Calculated properties

Ag$_2$Al$_2$TeS$_3$ (No. 5) was studied in r2SCAN's bands fitted to HSE06's (with spin-orbit coupling), where its band gap used in the calculation (HSE06 with spin-orbit coupling) equals 2.52 eV.

Ba$_3$TaP$_3$O (No. 62) was studied in r2SCAN's bands fitted to HSE06's (with spin-orbit coupling), where its band gap used in the calculation (HSE06 with spin-orbit coupling) equals 1.74 eV.

Cu$_2$MgGeSe$_4$ (No. 121) was studied in r2SCAN's bands fitted to HSE06's (with spin-orbit coupling), where its band gap used in the calculation (HSE06 with spin-orbit coupling) equals 1.15 eV.

Within r2SCAN's bands fitted to HSE06's (with spin-orbit coupling), KAuSe$_2$ (No. 127) is found to have a band gap used in the calculation (HSE06 with spin-orbit coupling) of 1.60 eV.

Within r2SCAN's bands fitted to HSE06's (with spin-orbit coupling), SbS$_2$ (No. 4) is found to have a band gap used in the calculation (HSE06 with spin-orbit coupling) of 1.67 eV.

LiAlSe2 (Pna21) was studied in r2SCAN's bands fitted to HSE06's (with spin-orbit coupling), where its band gap used in the calculation (HSE06 with spin-orbit coupling) equals 4.06 eV.

Within r2SCAN's bands fitted to HSE06's (with spin-orbit coupling), Au$_2$InGaO$_4$ (No. 164) is found to have a band gap used in the calculation (HSE06 with spin-orbit coupling) of 0.81 eV.

tristrontium aluminate (Sr$_3$Al$_2$O$_6$) (No. 15) (temperature: 900, bands: hse06, carriers: electrons, doping: 19) was studied in r2SCAN's bands fitted to HSE06's (with spin-orbit coupling), where its band gap used in the calculation (HSE06 with spin-orbit coupling) equals 5.07 eV.

tetragonal lanthanum vanadate (No. 141) was studied in r2SCAN's bands fitted to HSE06's (with spin-orbit coupling), where its band gap used in the calculation (HSE06 with spin-orbit coupling) equals 4.58 eV.

Within r2SCAN's bands fitted to HSE06's (with spin-orbit coupling), AgIn$_5$Se$_8$ (No. 111) is found to have a band gap used in the calculation (HSE06 with spin-orbit coupling) of 1.19 eV.

Cu$_2$CdSiSe$_2$S$_2$ (No. 5) was studied in r2SCAN's bands fitted to HSE06's (with spin-orbit coupling), where its band gap used in the calculation (HSE06 with spin-orbit coupling) equals 1.85 eV.

cadmium metastannate (CdSnO$_3$) (No. 62) was studied in r2SCAN's bands fitted to HSE06's (with spin-orbit coupling), where its band gap used in the calculation (HSE06 with spin-orbit coupling) equals 2.57 eV.

InSiTe3 (R-3) (temperature: 600, bands: hse06, carriers: electrons, doping: 19) was studied in r2SCAN's bands fitted to HSE06's (with spin-orbit coupling), where its band gap used in the calculation (HSE06 with spin-orbit coupling) equals 1.10 eV.

Within r2SCAN's bands fitted to HSE06's (with spin-orbit coupling), CsPN$_2$ (No. 15) is found to have a band gap used in the calculation (HSE06 with spin-orbit coupling) of 4.71 eV.

Within r2SCAN's bands fitted to HSE06's (with spin-orbit coupling), MgZnTeSe (R3m) is found to have a band gap used in the calculation (HSE06 with spin-orbit coupling) of 2.36 eV.

Cs$_2$CdSnTe$_4$ (No. 121) was studied in r2SCAN's bands fitted to HSE06's (with spin-orbit coupling), where its band gap used in the calculation (HSE06 with spin-orbit coupling) equals 1.32 eV.

MgSnAsP (No. 24) was studied in r2SCAN's bands fitted to HSE06's (with spin-orbit coupling), where its band gap used in the calculation (HSE06 with spin-orbit coupling) equals 1.65 eV.

Within r2SCAN's bands fitted to HSE06's (with spin-orbit coupling), galenobismutite (PbBi$_2$S$_4$) is found to have a band gap used in the calculation (HSE06 with spin-orbit coupling) of 1.06 eV.

Mg$_3$Se$_2$S (No. 9) was studied in r2SCAN's bands fitted to HSE06's (with spin-orbit coupling), where its band gap used in the calculation (HSE06 with spin-orbit coupling) equals 3.70 eV.

Within r2SCAN's bands fitted to HSE06's (with spin-orbit coupling), Na2PtO2 (Immm) is found to have a band gap used in the calculation (HSE06 with spin-orbit coupling) of 2.98 eV.

sulvanite Cu3NbTe4 (P-43m) (temperature: 600, bands: hse06, carriers: holes, doping: 19) was studied in r2SCAN's bands fitted to HSE06's (with spin-orbit coupling), where its band gap used in the calculation (HSE06 with spin-orbit coupling) equals 1.46 eV.

Na2AuSb (Cmcm) was studied in r2SCAN's bands fitted to HSE06's (with spin-orbit coupling), where its band gap used in the calculation (HSE06 with spin-orbit coupling) equals 0.55 eV.

Within r2SCAN's bands fitted to HSE06's (with spin-orbit coupling), Mg$_4$CdSe$_5$ (No. 156) is found to have a band gap used in the calculation (HSE06 with spin-orbit coupling) of 2.49 eV.

Within r2SCAN's bands fitted to HSE06's (with spin-orbit coupling), Cu$_2$MgSiSe$_2$S$_2$ (No. 5) is found to have a band gap used in the calculation (HSE06 with spin-orbit coupling) of 2.45 eV.

Ga$_4$Te$_3$ (No. 58) was studied in r2SCAN's bands fitted to HSE06's (with spin-orbit coupling), where its band gap used in the calculation (HSE06 with spin-orbit coupling) equals 0.56 eV.

Cu$_2$InAlSe$_4$ (No. 82) was studied in r2SCAN's bands fitted to HSE06's (with spin-orbit coupling), where its band gap used in the calculation (HSE06 with spin-orbit coupling) equals 1.42 eV.

Within r2SCAN's bands fitted to HSE06's (with spin-orbit coupling), Bi$_3$InS$_6$ (No. 160) is found to have a band gap used in the calculation (HSE06 with spin-orbit coupling) of 0.61 eV.

Within r2SCAN's bands fitted to HSE06's (with spin-orbit coupling), Mg4GeSi (R-3m) is found to have a band gap used in the calculation (HSE06 with spin-orbit coupling) of 0.48 eV.

Within r2SCAN's bands fitted to HSE06's (with spin-orbit coupling), Sr2AuSb (Fm-3m) is found to have a band gap used in the calculation (HSE06 with spin-orbit coupling) of 0.70 eV.

Within r2SCAN's bands fitted to HSE06's (with spin-orbit coupling), scheelite SrWO4 (I41/a) is found to have a band gap used in the calculation (HSE06 with spin-orbit coupling) of 6.13 eV.

AgCd$_2$AlS$_4$ (No. 82) was studied in r2SCAN's bands fitted to HSE06's (with spin-orbit coupling), where its band gap used in the calculation (HSE06 with spin-orbit coupling) equals 2.39 eV.

Ag$_2$Ga$_2$TeSe$_3$ (No. 5) was studied in r2SCAN's bands fitted to HSE06's (with spin-orbit coupling), where its band gap used in the calculation (HSE06 with spin-orbit coupling) equals 1.29 eV.